Simulation summary

| Crystal | System | Method | Result |
|---|---|---|---|
| single gas-phase pair of neutral Se and Ag atoms | for the lowest-energy unrestricted determinant found | scalar-relativistic r2SCAN | ⟨S²⟩ value at R = 0.7 Å 0.75; ⟨S²⟩ value at R = 0.8 Å 0.75; ⟨S²⟩ value at R = 0.9 Å 0.75; ⟨S²⟩ value at R = 1 Å 0.76; ⟨S²⟩ value at R = 1.1 Å 0.76; ⟨S²⟩ value at R = 1.2 Å 0.75 |
| single gas-phase pair of neutral Ge and Mo atoms | for the lowest-energy unrestricted determinant found | scalar-relativistic r2SCAN | ⟨S²⟩ value at R = 1.3 Å 6.02; ⟨S²⟩ value at R = 1.4 Å 6.02; ⟨S²⟩ value at R = 1.5 Å 6.03; ⟨S²⟩ value at R = 1.6 Å 6.04; ⟨S²⟩ value at R = 1.8 Å 6.09; ⟨S²⟩ value at R = 2 Å 6.24 |
| single gas-phase pair of neutral Ca and La atoms | for the lowest-energy unrestricted determinant found | scalar-relativistic r2SCAN | ⟨S²⟩ value at R = 0.25 Å 0.76; ⟨S²⟩ value at R = 0.3 Å 0.76; ⟨S²⟩ value at R = 0.35 Å 3.76; ⟨S²⟩ value at R = 0.4 Å 1.76; ⟨S²⟩ value at R = 0.45 Å 1.76; ⟨S²⟩ value at R = 0.5 Å 3.75 |
| single gas-phase pair of neutral Ar and Rh atoms | for the lowest-energy unrestricted determinant found | scalar-relativistic r2SCAN | ⟨S²⟩ value at R = 1.2 Å 0.75; ⟨S²⟩ value at R = 1.3 Å 0.76; ⟨S²⟩ value at R = 1.4 Å 0.76; ⟨S²⟩ value at R = 1.5 Å 0.76; ⟨S²⟩ value at R = 1.6 Å 0.76; ⟨S²⟩ value at R = 1.8 Å 0.76 |
| single gas-phase pair of neutral Li and Zr atoms | for the lowest-energy unrestricted determinant found | scalar-relativistic r2SCAN | ⟨S²⟩ value at R = 0.35 Å 8.75; ⟨S²⟩ value at R = 0.4 Å 0.76; ⟨S²⟩ value at R = 0.45 Å 0.76; ⟨S²⟩ value at R = 0.5 Å 0.76; ⟨S²⟩ value at R = 0.6 Å 0.76; ⟨S²⟩ value at R = 0.7 Å 0.77 |
| single gas-phase pair of neutral Rb and La atoms | for the lowest-energy unrestricted determinant found | scalar-relativistic r2SCAN | ⟨S²⟩ value at R = 1.4 Å 6.01; ⟨S²⟩ value at R = 1.5 Å 1.01; ⟨S²⟩ value at R = 1.6 Å 1.01; ⟨S²⟩ value at R = 1.8 Å 2.28; ⟨S²⟩ value at R = 2 Å 2.26; ⟨S²⟩ value at R = 2.2 Å 2.04 |
| single gas-phase pair of neutral Li and Mg atoms | for the lowest-energy unrestricted determinant found | scalar-relativistic r2SCAN | ⟨S²⟩ value at R = 0.25 Å 3.75; ⟨S²⟩ value at R = 0.3 Å 3.75; ⟨S²⟩ value at R = 0.35 Å 3.75; ⟨S²⟩ value at R = 0.4 Å 0.85; ⟨S²⟩ value at R = 0.45 Å 0.80; ⟨S²⟩ value at R = 0.5 Å 0.78 |
| single gas-phase pair of neutral Ge and Br atoms | for the lowest-energy unrestricted determinant found | scalar-relativistic r2SCAN | ⟨S²⟩ value at R = 2 Å 0.76 |
| an isolated pair of neutral Sr and I atoms | lowest electronic state found, spin-unrestricted | scalar-relativistic r2SCAN | ⟨S²⟩ value at R = 2.4 Å 0.75; ⟨S²⟩ value at R = 2.6 Å 0.75 |
| an isolated pair of neutral Mg and V atoms | lowest electronic state found, spin-unrestricted | scalar-relativistic r2SCAN | ⟨S²⟩ value at R = 1 Å 8.85; ⟨S²⟩ value at R = 1.1 Å 8.77; ⟨S²⟩ value at R = 1.2 Å 8.77; ⟨S²⟩ value at R = 1.3 Å 8.77; ⟨S²⟩ value at R = 1.4 Å 8.90; ⟨S²⟩ value at R = 1.5 Å 8.96 |
| single gas-phase pair of neutral Si and Ir atoms | for the lowest-energy unrestricted determinant found | scalar-relativistic r2SCAN | ⟨S²⟩ value at R = 0.6 Å 3.76; ⟨S²⟩ value at R = 0.7 Å 3.76; ⟨S²⟩ value at R = 0.8 Å 3.76; ⟨S²⟩ value at R = 0.9 Å 3.76; ⟨S²⟩ value at R = 1 Å 0.78; ⟨S²⟩ value at R = 1.1 Å 0.75 |
| single gas-phase pair of neutral Co and Lu atoms | for the lowest-energy unrestricted determinant found | scalar-relativistic r2SCAN | ⟨S²⟩ value at R = 0.7 Å 2.00; ⟨S²⟩ value at R = 0.8 Å 0.26; ⟨S²⟩ value at R = 0.9 Å 0.14; ⟨S²⟩ value at R = 1 Å 0.12; ⟨S²⟩ value at R = 1.1 Å 0.15; ⟨S²⟩ value at R = 1.2 Å 0.20 |
| single gas-phase pair of neutral Ca and Rh atoms | for the lowest-energy unrestricted determinant found | scalar-relativistic r2SCAN | ⟨S²⟩ value at R = 1.2 Å 0.75; ⟨S²⟩ value at R = 1.3 Å 0.75; ⟨S²⟩ value at R = 1.4 Å 0.75; ⟨S²⟩ value at R = 1.5 Å 0.75; ⟨S²⟩ value at R = 1.6 Å 0.75; ⟨S²⟩ value at R = 1.8 Å 0.75 |
| single gas-phase pair of neutral C and S atoms | for the lowest-energy unrestricted determinant found | scalar-relativistic r2SCAN | ⟨S²⟩ value at R = 0.07 Å 6.00; ⟨S²⟩ value at R = 0.1 Å 6.00; ⟨S²⟩ value at R = 0.125 Å 2.01; ⟨S²⟩ value at R = 0.2 Å 2.00; ⟨S²⟩ value at R = 0.25 Å 2.00; ⟨S²⟩ value at R = 0.3 Å 2.00 |
| single gas-phase pair of neutral B and K atoms | for the lowest-energy unrestricted determinant found | scalar-relativistic r2SCAN | ⟨S²⟩ value at R = 1.3 Å 2.03; ⟨S²⟩ value at R = 1.4 Å 2.03; ⟨S²⟩ value at R = 1.5 Å 2.04; ⟨S²⟩ value at R = 1.6 Å 2.04; ⟨S²⟩ value at R = 1.8 Å 2.03; ⟨S²⟩ value at R = 2 Å 2.02 |
| single gas-phase pair of neutral He and Xe atoms | for the lowest-energy unrestricted determinant found | scalar-relativistic r2SCAN | ⟨S²⟩ value at R = 2.4 Å 0.00; ⟨S²⟩ value at R = 2.6 Å 0.00; ⟨S²⟩ value at R = 2.8 Å 0.00; ⟨S²⟩ value at R = 3 Å 0.00; ⟨S²⟩ value at R = 3.25 Å 0.00 |
| single gas-phase pair of neutral Zn and Re atoms | for the lowest-energy unrestricted determinant found | scalar-relativistic r2SCAN | ⟨S²⟩ value at R = 2.4 Å 8.86; ⟨S²⟩ value at R = 2.6 Å 8.80 |
| single gas-phase pair of neutral O and Zn atoms | for the lowest-energy unrestricted determinant found | scalar-relativistic r2SCAN | ⟨S²⟩ value at R = 1.5 Å 0.00; ⟨S²⟩ value at R = 1.6 Å 0.00 |
| an isolated pair of neutral Ar and Cr atoms | lowest electronic state found, spin-unrestricted | scalar-relativistic r2SCAN | ⟨S²⟩ value at R = 1.8 Å 12; ⟨S²⟩ value at R = 2 Å 12; ⟨S²⟩ value at R = 2.2 Å 12; ⟨S²⟩ value at R = 2.4 Å 12; ⟨S²⟩ value at R = 2.6 Å 12; ⟨S²⟩ value at R = 2.8 Å 12 |
| single gas-phase pair of neutral Zn and Ba atoms | for the lowest-energy unrestricted determinant found | scalar-relativistic r2SCAN | ⟨S²⟩ value at R = 1.3 Å 2.02; ⟨S²⟩ value at R = 1.4 Å 2.02; ⟨S²⟩ value at R = 1.5 Å 2.02; ⟨S²⟩ value at R = 1.6 Å 2.02; ⟨S²⟩ value at R = 1.8 Å 2.02; ⟨S²⟩ value at R = 2 Å 2.02 |
| an isolated pair of neutral Xe and Tl atoms | lowest electronic state found, spin-unrestricted | scalar-relativistic r2SCAN | ⟨S²⟩ value at R = 0.4 Å 3.76; ⟨S²⟩ value at R = 0.45 Å 0.75; ⟨S²⟩ value at R = 0.5 Å 0.75; ⟨S²⟩ value at R = 0.6 Å 3.76; ⟨S²⟩ value at R = 0.7 Å 0.75; ⟨S²⟩ value at R = 0.8 Å 8.76 |
| single gas-phase pair of neutral F and Hg atoms | for the lowest-energy unrestricted determinant found | scalar-relativistic r2SCAN | ⟨S²⟩ value at R = 2 Å 0.76 |
| an isolated pair of neutral N and Zn atoms | lowest electronic state found, spin-unrestricted | scalar-relativistic r2SCAN | ⟨S²⟩ value at R = 0.125 Å 0.75; ⟨S²⟩ value at R = 0.15 Å 0.75; ⟨S²⟩ value at R = 0.2 Å 0.75; ⟨S²⟩ value at R = 0.25 Å 0.76; ⟨S²⟩ value at R = 0.3 Å 0.76; ⟨S²⟩ value at R = 0.35 Å 0.76 |
| single gas-phase pair of neutral Ca and Co atoms | for the lowest-energy unrestricted determinant found | scalar-relativistic r2SCAN | ⟨S²⟩ value at R = 0.2 Å 3.77; ⟨S²⟩ value at R = 0.25 Å 0.76; ⟨S²⟩ value at R = 0.3 Å 0.77; ⟨S²⟩ value at R = 0.35 Å 0.76; ⟨S²⟩ value at R = 0.4 Å 3.75; ⟨S²⟩ value at R = 0.45 Å 3.75 |